Simulation summary

orthorhombic SrZrO3 [No. 62] by HSE06 → theoretical least direct gap 5.35 eV
SbSeI [No. 12] by r2SCAN+rVV10 → theoretical least direct gap 1.40 eV
Cs2SiI6 [No. 225] by HSE06 → theoretical least direct gap 0.81 eV
Al3SiCN3 [No. 31] by HSE06 → theoretical least direct gap 4.76 eV
RbK2F7 [No. 12] by r2SCAN+rVV10 → theoretical least direct gap 1.34 eV
TlCuCdSe2 [I-4m2] by r2SCAN → theoretical least direct gap 1.00 eV
BiSbBr2F4 [P1] by r2SCAN+rVV10 → theoretical least direct gap 3.41 eV
CaY2Se4 [I-42d] by r2SCAN → theoretical least direct gap 2.20 eV
CuZnAsSe4 [No. 82] by HSE06 → theoretical least direct gap 1.27 eV
RbYHgS3 [P21/m] by HSE06 → theoretical least direct gap 2.92 eV
Rb2SiF6 [No. 225] by HSE06 → theoretical least direct gap 9.59 eV
Zn4SbBr5 [No. 25] by HSE06 → theoretical least direct gap 1.21 eV
Mg2BeBr6 [No. 162] by HSE06 → theoretical least direct gap 5.58 eV
KBiO2 [No. 15] by r2SCAN+rVV10 → theoretical least direct gap 2.02 eV
CuAuH2S2 [No. 13] by HSE06 → theoretical least direct gap 2.95 eV
ordered CuI0.5Cl0.5 [No. 164] by HSE06 → theoretical least direct gap 2.37 eV